Within PBE, Ga2Al2SiO8 (C2/m) (+1.6% biaxial strain in the (001) plane, other dimensions held) is found to have a CBM effective mass of 0.35 m₀.
Within AM05, high tridymite (SiO2) (+1.2% biaxial strain in the (0001) plane) is found to have a CBM effective mass of 1.41 m₀. Measurements on SiO2 (amorphous) find an electron mass of 0.5 m_e (film, tunnelling effective mass, thermally grown thin oxide, Fowler-Nordheim tunnelling).
Within r2SCAN, SnGe2SeTe2 (P3m1) is found to have a CBM effective mass of 0.25 m₀.
WSSe (P-6m2) (+2% biaxial strain in the (0001) plane) was studied in r2SCAN, where its CBM effective mass equals 0.42 m₀.
Within PBEsol, cesium potassium platinum fluoride (CsKPtF6) (F-43m) is found to have a CBM effective mass of 2.28 m₀.
PbHf2SiO8 (Pm) (on the lattice of TiHf2SiO8) was studied in PBEsol, where its CBM effective mass equals 0.57 m₀.
Within r2SCAN, Si2GeN4 (P21/m) (+2% uniaxial strain along [010]) is found to have a CBM effective mass of 0.40 m₀.
tin magnesium sulfide (SnMgS2) (P-6m2) was studied in LDA, where its CBM effective mass equals 0.23 m₀.
calcium tin zirconium oxide (CaSnZr2O6) (P4/mmm) was studied in PBE (remark: doubtful), where its CBM effective mass equals 0.72 m₀.
TaNO (C2/m) (+0.8% uniaxial strain along [001]) was studied in PBEsol, where its CBM effective mass equals 1.12 m₀.
Within PBEsol, CdSiO3 (Imm2) (on the lattice of ZnSiO3) is found to have a CBM effective mass of 0.36 m₀.
ordered In0.5Ga0.5Se (P3m1) (-3% uniaxial strain along [11-20]) was studied in PBEsol+D3(BJ), where its CBM effective mass equals 0.08 m₀.
Sn2SSe (Pmn21) (+1.5% biaxial strain in the (010) plane) was studied in LDA, where its CBM effective mass equals 0.19 m₀.
Within RPBE, 2H-CuGaO2 (P63/mmc) (+2% biaxial strain in the (0001) plane) is found to have a CBM effective mass of 0.46 m₀.
ordered In0.25Ga0.375Al0.375N (Pm) was studied in PBEsol, where its CBM effective mass equals 0.17 m₀.
K3Mo2O7I (P63/mmc) (on the lattice of K3Mo2O7Br) was studied in TPSS (remark: doubtful), where its CBM effective mass equals 4.03 m₀.
Pb2SrP2O8 (R-3m) (on the lattice of Ba2SrP2O8) was studied in PBEsol, where its CBM effective mass equals 0.60 m₀.
Ge3HfO8 (Immm) was studied in PBE, where its CBM effective mass equals 0.24 m₀.
Sn2AsBr (Pmn21) (+2% biaxial strain in the (010) plane) was studied in LDA, where its CBM effective mass equals 0.23 m₀.
Within PBE, cesium gold selenide (CsAuSe) (Cmcm) (+2.25% biaxial strain in the (001) plane) is found to have a CBM effective mass of 0.52 m₀.
Within BLYP, 15R-SiC (R3m) (+1.5% biaxial strain in the (0001) plane, other dimensions held) is found to have a CBM effective mass of 0.37 m₀. In experiments on unstrained SiC (15R, R3m), the electron mass is 1 m_e.
Within LDA, a 2D sheet of lead iodide (PbI2) is found to have a CBM effective mass of 0.23 m₀.
Within GLLB-SC, gamma-Sn3N4 (at 9 GPa) is found to have a CBM effective mass of 0.15 m₀.
BaPbZr2O6 (Pmm2) (+3% biaxial strain in the (001) plane) was studied in LAK (remark: doubtful), where its CBM effective mass equals 0.99 m₀.